- monoclinic hafnium oxide, point defect Rh_i, charge 0, spin 1/2, about C1 symmetry, nucleus: Hf with 7 O at 2.04 to 2.35 Å, 2.9 Å from the atom with the most spin: DD-PBE0 on HSE06 geometries (remark: this charge is never the stable one) spin density integrated over the atom's Voronoi cell -0.007 electrons
- 4H-silicon carbide, (Mg_Si–B_C) defect complex, 4H polytype, charge -2, spin 1/2, on the quasi-cubic site of C and the quasi-cubic site of Si, about C3v symmetry, nucleus: C with 3 Si at 1.81 to 1.82 Å and 1 Mg at 2.07 Å, 3.43 Å from the atom with the most spin, mean of 3 alike: r2SCAN on HSE06 geometries spin density integrated over the atom's Voronoi cell 0.025 electrons
- diamond cubic silicon, (H_i–S_Si) defect complex, charge 0, spin 1/2, about C3v symmetry, nucleus: Si with 1 S at 2.33 Å and 3 Si at 2.34 to 2.35 Å, with the most spin, mean of 3 alike: r2SCAN on HSE06 geometries (remark: the cell is far too small for this state) spin density integrated over the atom's Voronoi cell 0.086 electrons